Heusler Ni2MnGe (111) surface (#225), terminated by half a layer of Mn over Ni
functional: r2SCAN
E_vac − EF: 3.8 eV

CoMoTeO6 (013) surface (#18), terminated by half a layer of O over half a layer of Te, O (out of CoO2), half a layer of O, Mo, O, O, half a layer of O, CoO (out of CoO2), half a layer of Te, CoO2, half a layer of O and Mo, from the bulk band edges
functional: r2SCAN+U+rVV10
VBM depth below vacuum: 6.5 eV